[DFT (PBEsol)] ordered Ta0.25Nb0.75 (Fm-3m), biaxially strained by +1% in the (001) plane: density = 10.79 g/cm³, mean distance to the nearest neighbour = 2.843 Å, shortest distance from Nb to its first shell of neighbours = 2.843 Å, longest distance from Nb to its first shell of neighbours = 2.843 Å, strain normal to the (001) plane = -1.084 %